With DFT-LDA, we obtain for AlBP2 [Pmn21, no. 31] (under uniaxial strain of +1.6% in the [001] direction) a calculated band gap of 0.42 eV.

Calculations on Al3B2P3As2 [R3m, no. 160] (ε_biax = -0.75% in the (0001) plane) with HSE06 hybrid DFT (remark: without LO-TO splitting) yield a highest zone-center phonon frequency of 759 cm⁻¹.

With PET-OMat-S (machine-learned potential), we obtain for L12 Mg3In [Pm-3m] (remark: without LO-TO splitting) a highest zone-center phonon frequency of 226 cm⁻¹.

Calculations on HgPb3S2Se2 [Pmm2, no. 25] with r2SCAN meta-GGA yield a density of 7.824 g/cm³, a mean distance to the nearest neighbour of 2.829 Å, a lattice constant a of 4.279 Å, a lattice constant b of 5.959 Å, a lattice constant c of 8.693 Å and a mean distance from the Pb site to its 4 nearest neighbours of 2.956 Å.

Calculations on Sr2PtZn [R3m] with r2SCAN+SOC yield a volume of 33.1 Å³ per atom.

Calculations on Y5In [P4/mmm, no. 123] with HSE06 hybrid DFT yield a formation energy of -0.18 eV per atom.

Calculations on W4Nb3Mo [Cm, no. 8] (ε_biax = -0.75% in the (001) plane) with DFT (PBEsol) (remark: without LO-TO splitting) yield a highest zone-center phonon frequency of 286 cm⁻¹.

Calculations on Cd3HgZn2Se6 [P1] with Stillinger-Weber (force field) yield a shear modulus (Hill average) of 27.72 GPa, a Young's modulus (Hill average) of 71.54 GPa, a highest zone-centre vibration of the computed cell of 309.7 cm⁻¹, an energy of mixing from Cd2ZnSe3 and Hg2ZnSe3 in the Imm2 structure of 0.089 meV/atom, a Poisson's ratio (Hill average) of 0.290 and a longitudinal speed of sound in a polycrystal of 3.929 km/s.

Calculations on TiNiPtAl [F-43m, no. 216] with RPA@r2SCAN yield a formation energy of -0.78 eV per atom.

Calculations on LaBiO4 [C2/c, no. 15] with r2SCAN meta-GGA yield a volume of 14.9 Å³ per atom.

Calculations on LuZr2N3 [I4/mmm, no. 139] with r2SCAN meta-GGA yield a formation energy of -2.00 eV per atom.

With r2SCAN meta-GGA, we obtain for ZnInAlS4 [I-4, no. 82] (ε_biax = +1.5% in the (100) plane) an energy relative to the unstrained cell of 1.986 meV/atom and a mean in-plane stress, positive in tension of 0.915 GPa.

Calculations on NiTa2O6 (nickel tantalate) [C2/m, no. 12] with HSE06 hybrid DFT yield a net magnetic moment of 0.22 μB per atom.

With DFT (PBEsol), we obtain for RbMgZnBO3Br2 [R3] a calculated smallest direct gap of 4.185 eV.

With DFT (PBEsol), we obtain for CdTiTeO6 [P312] a shear modulus (Hill average) of 47.01 GPa, a Young's modulus (Hill average) of 125.1 GPa, an elastic constant C11 of 255.2 GPa, an elastic constant C12 of 137.8 GPa and an elastic constant C13 of 70.57 GPa.

Calculations on PbCl4 (lead(IV) chloride) [C2/c, no. 15] (pressure: 1.5 GPa) with r2SCAN+D3(BJ) yield a lowest optical phonon at the zone centre (negative if imaginary) of 35.06 cm⁻¹.

With DD-r2SCANH, we obtain for BaCdTiSe4 [P4/nbm, no. 125] (lattice parameters set to BaZnTiSe4 values) a calculated smallest direct gap of 3.178 eV.

Calculations on Ag2CuAl [Imm2, no. 44] (lattice parameters set to Ag2CuIn values) with MS-PBEl yield a density of states within about 0.2 eV of the Fermi level of 0.309 states/eV per atom and a mean Fermi velocity of 11.34 10⁵ m/s.

Calculations on FeGa2Te4 [P-42m] with r2SCAN meta-GGA (remark: not the ground state) yield a formation energy of -0.30 eV per atom.

With DFT (PBEsol), we obtain for MgTiN2 [Pmmn, no. 59] (remark: doubtful) a mean electronic relative permittivity of 10.02 and a long-wavelength refractive index (mean over directions) of 3.165.

Calculations on Ba4GeS5 [I4, no. 79] with r2SCAN meta-GGA yield a mean electron effective mass of 0.49 electron masses.

Calculations on MgCd5HfO8 [Immm, no. 71] with MACE-MPA-0 (machine-learned potential) yield a bulk modulus of 108 GPa.

Calculations on Sc2HfGaC [P4/mmm, no. 123] with DFT-LDA yield a formation energy of -0.68 eV per atom.

Calculations on CuBiTe [Pmn21, no. 31] with BEEF-vdW (remark: doubtful) yield a density of states within about 0.2 eV of the Fermi level of 0.328 states/eV per atom.

With r2SCAN+D3(BJ), we obtain for Y2Sc3In2N7 [R3m, no. 160] a hole mass (harmonic mean over directions) of 0.463 m_e.

With HISS, we obtain for TiPtZn [P4mm, no. 99] a calculated band gap of 0.00 eV.

Calculations on HfPdCuIn [F-43m, no. 216] with r2SCAN meta-GGA yield a density of states within about 0.2 eV of the Fermi level of 0.362 states/eV per atom and a mean Fermi velocity of 5.494 10⁵ m/s.

Calculations on Sr2HfSe4 [I4/mmm, no. 139] with MVS (remark: doubtful) yield a mean electron effective mass of 0.25 electron masses.

Calculations on Ti4N3 [Cmmm] (-2.25% uniaxial strain along [010]) with HSEsol yield a volume of 10.3 Å³ per atom.

With PBEsol+SOC, we obtain for NaHSe (sodium hydrogen selenide) [C2, no. 5] (remark: doubtful) a hole mass (harmonic mean over directions) of 1.317 m_e.

Calculations on YLuO3 [R32] with DFT (PBEsol) yield a volume of 13.8 Å³ per atom.

Calculations on NaIn2I3 [Immm] with DFT (PBEsol) yield a calculated smallest direct gap of 1.646 eV.